{"formula": "Ta at the Σ3(111)[1-10] coherent twin boundary in fcc Ir", "case": "1.3 solute atoms per nm²", "xc": "r2SCAN", "remark": "this method missed its lab check", "ΔE_seg of the lowest-energy segregation site vs. the most stable bulk Ir site (negative = favourable) [eV]": -0.11}